DFT results

crystal	space group	system	functional	remark	result
B₃H₁₆Li₃N₂	P2₁	-	r2SCAN meta-GGA	has imaginary modes; without LO-TO splitting	highest Γ-point phonon frequency 3490 cm^-1
In₃Se₈Y₃Zr	R3̄m	n-type conduction	r2SCAN with spin–orbit coupling	The undoped crystal's own electrons and holes change the coefficient by 10 μV/K or more up to 10¹⁸ per cm³ at 300 K, up to 10¹⁹ at 600 K and up to 10²⁰ at 900 K, and the second set's often at heavier doping and lower temperature too. Those values, of which some even have their sign reversed, hang on the gap, and on giving electrons and holes the same relaxation time. r2SCAN usually makes a gap too narrow. HSE06 gives these bands a gap of 0.48 eV	Seebeck coefficient α for a doping density of 1e+18/cm³ at 900 K 94 μV/K; Seebeck coefficient α for a doping density of 1e+19/cm³ at 900 K 39 μV/K; Seebeck coefficient α for a doping density of 1e+20/cm³ at 900 K -208 μV/K; Seebeck coefficient α for a doping density of 1e+21/cm³ at 900 K -113 μV/K